diamond cubic Si (Fd-3m), Ir on Si's site, neutral, 1 unpaired electron, 1e20 defects/cm³; HSE06 (partly with r2SCAN force constants) + T-matrix and Boltzmann transport (remark: the same calculation in r2SCAN missed its lab check; leaves out scattering by the defect's spin or reorientation; rough, as its electronic state depends on the k-points); κL (300 K, boundary MFP 20 nm): 12.2 W/(m K); κL (300 K, boundary MFP 100 nm): 21.1 W/(m K); κL (300 K, boundary MFP 1000 nm): 27.5 W/(m K)
Br adlayer on the Al-terminated Al3Ti(110) surface, 1.4 nm² surface supercell; RPBE//rev-vdW-DF2 (remark: not checked against measurements; the surface itself rearranges; at best metastable in rev-vdW-DF2; may be far too high, as forms that rebuild the surface were set aside); E_form per adsorbate (mean, 9.3 nm⁻², Br2(g) reference): -1.26 eV
Br transfer from adsorbed MoBr4 to the Mo/Si-terminated tetragonal MoSi2(110) surface to give MoBr3* and Br*; r2SCAN+rVV10//rev-vdW-DF2 (remark: the same calculation in rev-vdW-DF2 missed its lab check; the top lies below the separated reactants or products); energy barrier for the surface reaction from the adsorbed initial state: 0.45 eV; transition-state energy referenced to the vapour-phase reactant: -5.03 eV
eta2-CuAl (C2/m, #12); rev-vdW-DF2 (remark: not checked against measurements); Gibbs energy of formation, harmonic approximation, 200 °C: -0.215 eV atom⁻¹; Gibbs energy of formation, harmonic approximation, 300 °C: -0.213 eV atom⁻¹; Gibbs energy of formation, harmonic approximation, 400 °C: -0.212 eV atom⁻¹
β-Si3N4(0001) surface with 6.0 NH2 and 6.0 NH groups per nm², surface N atom (bonded to 2 H and 2 Si; donating 2 H bonds to N; 1.4 Å below the adsorbate-free surface's top heavy atom) beside the adsorbed product of the step N-H* + MoF6 → N-MoF5* + HF, at a coverage of 0.67/nm²; r2SCAN ΔSCF on r2SCAN+rVV10 geometries (remark: its lab check passed, but had no case like this; the product may have lower forms); nitrogen 1s ionisation energy referred to the adsorbate-free surface's vacuum level after calibration against a single measured line: 402.97 eV; N 1s chemical shift referenced to the substrate's own N 1s line: 2.55 eV; initial-state part of BE(N 1s) − BE(substrate N 1s): 2.06 eV; N 1s final-state shift vs. the substrate line: 0.49 eV
bare TiN(100), O atom (bonded to C, and to Ti of the surface) of intact adsorbed acetone, coverage 0.86 per nm²; RPBE ΔSCF on r2SCAN+rVV10 geometries (remark: not checked against measurements); core-level O 1s binding-energy shift (relative to O bonded to C in gaseous acetone, after adding the adsorbate-free surface's work function): -4.68 eV
wurtzite BeO (P63mc), interstitial Ru; r2SCAN with HSE06 band edges (remark: a lower state may be missing; a charge may not be stable; a further charge may be stable; the carriers may be the host's own); max. stable charge state q: 5 e
Mo2N (I41/amd), free-standing 0.64 nm thick (100) film, 3 atomic layers, 300 K, current along [001]; DFT-r2SCAN (remark: not checked against measurements); ballistic conductance per unit width G/W: 4.63 G₀/nm; specific ballistic conductance Gb/A: 0.562 ×10¹⁵ S/m²; ballistic conductance per area normalized to the bulk value: 0.659; electrical conductivity normalized to the bulk value for the same constant relaxation time: 0.451
a-In-Zn-O (cation ratio In:Zn = 1:2), In atom (with a share of the trapped electrons; neighbours O at 2.15, 2.16, 2.16, 2.33 and 2.37 Å; nearest metal Zn at 2.76 Å; 2.1 Å from the defect) at an O vacancy (charge 0; the missing O was bonded to 2 In and 2 Zn; nearest metals Zn at 1.7 Å, In at 1.8 Å, In at 2.1 Å, Zn at 2.9 Å and Zn at 3.5 Å); HSE06 ΔSCF on r2SCAN geometries (remark: not checked against measurements; a learned potential made the glass; it may ionize in a larger cell); EB(In 3d) − ⟨EB(In 3d, defect-free film)⟩: -0.27 eV
NH2NH adsorbed on Ir(111) precovered with 7.8 F per nm², 1.03 nm² cell; optB88-vdW//rev-vdW-DF2 (remark: the same calculation in rev-vdW-DF2 missed its lab check on clean surfaces); E_form using NH3 gas and H2 gas as references: -0.83 eV; coverage-induced change in adsorption energy from the clean surface (positive if weaker): -1.24 eV
interstitial oxygen near the interface between amorphous Al2O3 and the underlying amorphous InGa3Zn2O8, depth of 2.9 Å in amorphous Al2O3 from interface 2, 2 O neighbor(s) in charge state +2, 3 Al neighbor(s) in charge state -2, EF = E_VBM of a-InGa3Zn2O8, referenced to molecular O2; DFT-r2SCAN (remark: one site in one model; not checked against measurements); E_f (q = +2): 0.85 eV; E_f (q = +1): 0.45 eV; E_f (q = 0): 1.11 eV; E_f (q = -1): 2.36 eV; E_f (q = -2): 3.84 eV
Cu2O(100) with a bridging OH density of 5.6 nm⁻², as a model of the native oxide on Cu, reaction O-H* + Ru(acac)2(CO)2 → O-Ru(acac)(CO)2* + Hacac (Ru(acac)2(CO)2 = bis(acetylacetonato)dicarbonylruthenium), 1.43 nm² surface unit cell; optB88-vdW//r2SCAN+rVV10 (remark: r2SCAN+rVV10 missed its lab check on barriers; a higher saddle may lie on the way; an unconfirmed saddle); energy barrier with respect to the adsorbed state: 1.17 eV; energy of the transition state with respect to the separated reactants: 0.01 eV
scandium carbide (Sc2C3) (I-43d, #220); rev-vdW-DF2 (remark: has imaginary modes); phonon cutoff frequency ν_max, excluding LO–TO splitting: 1440 cm^-1; phonon zero-point energy: 0.074 eV atom⁻¹; vibrational contribution to the molar entropy at 298 K, per mole of formula units: 103.7 J/(mol K)
lead platinum oxide (PbPt2O4) (P-1, #2), r2SCAN-relaxed structure, a < b < c; LAK + Boltzmann transport with a constant relaxation time (remark: the same calculation in r2SCAN missed its lab check on Hall coefficients for a constant mean free path; so anisotropic that a polycrystal's value can lie far from the mean); directionally averaged low-field Hall coefficient R0 at T = 295 K: 1.28 ×10⁻¹⁰ m³/C
reaction Al(CH3CH(CH2)CH3)(dmap)* → Al(CH3CH(CH2)CH3)* + dmap* on Al-terminated θ-CuAl2(001), dmap: 1-dimethylamino-2-propoxide; harmonic transition-state theory on r2SCAN+rVV10//rev-vdW-DF2 (remark: the same calculation in rev-vdW-DF2 missed its lab check on barriers; DFT didn't follow the whole path); decadic logarithm of the forward rate coefficient in s⁻¹ at 200 °C: 0.2; decadic logarithm of the forward rate coefficient in s⁻¹ at 300 °C: 2.5; decadic logarithm of the forward rate coefficient in s⁻¹ at 400 °C: 4.1; log10 of the reverse rate constant in s⁻¹ at 300 °C, per site at unit coverages: 2.0
beta-gallium oxide, Ga interstitial (Ga_i), charge +3, on the Ga site with 6 O at 1.94 to 2.08 Å, atom: O with 4 Ga at 1.87 to 2.18 Å, 1.9 Å from the defect; HSE06 ΔSCF on r2SCAN geometries (remark: such values missed their lab check); O 1s core-level shift relative to the same site in the perfect crystal: 1.38 eV; O 1s XPS chemical shift vs. the mean of all oxygen sites in the defect-free crystal: 1.48 eV
bare monoclinic ZrO2(-111), etch step (*F)3(*O)2(*OH)ZrF → the surface without it + ZrF4(g) (ZrF4 leaving; once the site has reacted with 4 HF), 1.33 nm² cell; ωB97M-V//r2SCAN+rVV10 (remark: not checked against measurements; other bonds change too); reaction energy to separated products at the most favorable site found: 3.84 eV
amorphous InGaZnO4 of low density (5.24 g/cm³), O atom (bonded to 1 In and 2 Zn; 3.00 Å from the defect) at an O vacancy holding one H (charge +1; as H on metal; the missing O was bonded to 2 Ga and 1 Zn; nearest metals Ga at 1.8 Å, Zn at 2.0 Å, Ga at 2.7 Å, Zn at 3.1 Å and Zn at 3.6 Å); DFT-r2SCAN (remark: such values missed their lab check; a learned potential made the glass); ¹⁷O QCC (C_Q): 4.77 MHz; electric field gradient asymmetry parameter: 0.25
wurtzite GaN doped with 16.7% Sc on the cation sites, (0001) film, -1% biaxial strain, one Ga40Sc8N48 SQS; DFT-PBEsol (remark: not checked against measurements); a: 3.206 Å; c lattice parameter: 5.241 Å
single Ir atom on free-standing graphene with a V_C monovacancy, 4% biaxial tensile strain; HSE06+rVV10 on r2SCAN+rVV10 geometries (remark: not checked against measurements; leaving the opening costs more); out-of-plane migration barrier through the layer from the landing site: 1.74 eV
TiO2(110) (rutile, initially clean) + 5.2 HBr(ads) per nm², removal of one surface atom as H2O(g), surface unit cell of 1.15 nm²; RPBE//r2SCAN+rVV10 (remark: not checked against measurements; an upper bound; sensitive to the slab's thickness); energy of removal at the most favourable site found, using surface ligands where any are needed: 1.08 eV
diffusion of the Ni self-interstitial along the Σ3 (111)[1-10] symmetric tilt grain boundary in fluorite NiSi2; DFT-r2SCAN (remark: not checked against measurements); migration barrier along [1-10]: 0.71 eV; migration barrier along [11-2]: 0.71 eV
aqueous half-reaction [MoO3F2(H2O)]²⁻ + H⁺ + e⁻ ⇌ [MoOF2(OH)3]²⁻; ωB97M-V/SMD//B3LYP-D4 with no outer waters (remark: this method missed its lab check; the method's mean absolute error on like measurements is 0.49 V); standard reduction potential E° versus the standard hydrogen electrode: 0.17 V
the intermediate in the aqueous cleavage of the Ge-H bond of GeH2(SiH3)-H (a cluster model of SiGe) by OH⁻, 3 further explicit waters, etchant at 1 mol/L, direct path with no adduct; at this point: with the bond broken and a new group on the center; ωB97M-V/SMD//B3LYP-D4; IAO atomic charge at the Ge centre: 0.64 e; IAO-derived partial atomic charge on the H being displaced: -0.55 e; Wiberg index of the Ge–O bond just formed: 0.74